PBEsol run on ScTaCo [P4/nbm] (remark: without LO-TO splitting) finished: ω_max(Γ) = 274 1/cm